| compound | space group | method | remark | result | measured |
|---|---|---|---|---|---|
| Na<sub>3</sub>BaBiO<sub>5</sub> | C2/m, monoclinic | r²SCAN+rVV10 | - | G-modulus 26 GPa; Young's modulus E 68 GPa | - |
| K<sub>2</sub>Sr(O<sub>2</sub>)<sub>2</sub> | P6<sub>3</sub>/mmc, hexagonal | DD-r²SCANH with spin-orbit coupling | - | DD-r²SCANH direct–fundamental gap difference E<sub>g</sub>,dir − E<sub>g</sub> 0.24 eV | - |
| rubidium tetrachloromanganate(II) | I4/mmm, tetragonal | r²SCAN | - | heat of formation -2.02 eV/atom | - |
| GdZrF7 | P21 | r²SCAN | - | mean atomic volume 16.0 Å^3/atom | - |
| potassium tantalate | Ima2, orthorhombic | HSE06 | - | calculated VBM–CBM gap 5.31 eV | KTaO3 (Pm-3m): band gap = 3.5 eV (n-type) |
| AlH<sub>2</sub>Cl | C2/m, monoclinic | r²SCAN+D4 | - | lattice energy 37.5 kJ mol⁻¹ | - |
| Ni<sub>6</sub>AlSi | P4/mmm, tetragonal | r²SCAN | - | maximum on-site magnetic moment 0.26 Bohr magnetons; magnetisation μ<sub>0M</sub> 0.17 T; Fermi-level spin polarization magnitude 72 %; min(E<sub>non</sub>-FM) − E<sub>FM</sub> 12 meV per magnetic atom | - |
| Hg<sub>2</sub>SnSe<sub>4</sub> | Pmn2<sub>1</sub>, orthorhombic | r²SCAN+rVV10 | - | bulk elastic modulus 30 GPa | - |
| LaRhPtSi | Cmcm | r²SCAN | - | mean atomic volume 19.4 Å^3/atom | - |
| siegenite (Ni<sub>2</sub>CoS<sub>4</sub>) | - | r²SCAN | - | mean atomic volume 15.3 Å^3/atom | - |
| Na23Tb3Mn10O36 | P1 | r²SCAN+U | 4f levels left out | calculated VBM–CBM gap 2.11 eV | - |
| Li<sub>4</sub>UO<sub>5</sub> | I4/m, tetragonal | r²SCAN | - | heat of formation -2.71 eV/atom | formation enthalpy = -2639.4 kJ/mol (298.15 K, solution calorimetry) |
| RbKFeCl<sub>5</sub> | Pmmm, orthorhombic | r²SCAN+U | - | calculated E<sub>g</sub>^dir 2.10 eV | - |
| Ca3Ge2O4Te3 | R3m | r²SCAN+rVV10 | - | mean atomic volume 20.6 Å^3/atom | - |
| molybdenum dichloride dioxide | P4/mbm, tetragonal | PBE | - | mean atomic volume 26.6 Å^3/atom | - |
| wurtz-stannite Cu<sub>2</sub>ZnGeTe<sub>4</sub> | - | r²SCAN | - | density ρ 5.92 g/cm^3; formation energy with respect to competing phases 16 meV per atom; cohesive energy of the solid 3.00 eV/atom | Cu2ZnGeTe4 (stannite, I-42m): density = 6.067 g/cm³ (300 K, X-ray) |